DFT results

formula	space group	system	theory	remark	result
aqueous binding of C3H2O4²⁻ to [Zn(H2O)6]²⁺ yielding [Zn(C3H2O4)(H2O)4] + 2 H2O	-	ligand, in any protonation state: malonate	r2SCAN-D4/SMD//B3LYP-D4 with 12 explicit outer waters	the same calculation in ωB97M-V/SMD missed its lab check; the method's mean absolute error on like measurements is 1.9 log units	log K for binding at 25 °C 6.0
amorphous Al2O3 with 7.2 OH/nm²	-	full inhibitor layer of trimethoxy(phenyl)silane (bound by SiPh(OMe)3 + H* → SiC8H11O2* + CH4O), 1.11 nm² supercell, coverage of 2.7 molecules/nm²	rev-vdW-DF2//r2SCAN+rVV10	r2SCAN+rVV10 missed its lab check on layers' densities and losses; one patch of a glass that a learned potential made; sensitive to the site; the full layer is bonded otherwise than a lone molecule; the slab has a lower form	average reaction energy per molecule -0.73 eV; ΔE_rxn for re-adsorbing the most weakly bound molecule -0.54 eV
isolated H⁰–Xe⁰ atom pair	-	lowest electronic state found, relative to the separated-atom limit	scalar-relativistic Hartree-Fock	not checked against measurements	pair interaction energy at an interatomic distance of 0.6 Å 87.09 eV; pair interaction energy at an interatomic distance of 0.7 Å 55.86 eV; pair interaction energy at an interatomic distance of 0.8 Å 36.30 eV; pair interaction energy at an interatomic distance of 0.9 Å 23.91 eV; pair interaction energy at an interatomic distance of 1 Å 16.11 eV; pair interaction energy at an interatomic distance of 1.1 Å 11.27 eV
tantalum (Ta)	Im-3m, no. 229	Ti_Ta at the 1/2⟨111⟩ edge dislocation, dislocation with b = 1/2⟨111⟩ lying along ⟨112⟩ in the (110) slip plane, defect–image distance 8.0 Å along the line	RPBE on PBEsol geometries	the same calculation in r2SCAN missed its lab check	binding energy to the dislocation (positive = attractive) 0.28 eV